DFT results

When Sc vacancy in CaSc2TiO6 in R3 (site 3a at 0 0 0.72, in the growth that favours it most) is calculated with r²SCAN with HSE06 band edges (remark: further charges may be stable), the formation energy for E_F in the middle of the band gap is 1.27 eV.
We ran r²SCAN+rVV10 with HSE06 band edges on the point defect V_{Ag} in AgIn2PSe2 in I-4m2 and found that its transition level ε(0/-1) measured from the VBM is 0.06 eV and its transition level ε(0/-1) measured down from the CBM is 0.80 eV.
When the Na2W2O7 (010) surface in Cmc21 (Na termination above O, from the bulk band edges) is calculated with HSE06, the E_vac − E_CBM is 3.9 eV.
We ran DD-RSH-CAM on the point defect Se_{i} in Zr2N2Se in P63/mmc (remark: further charges may be stable) and found that its transition level ε(+2/0) measured from the VBM is 0.59 eV and its transition level ε(+2/0) measured down from the CBM is 0.62 eV.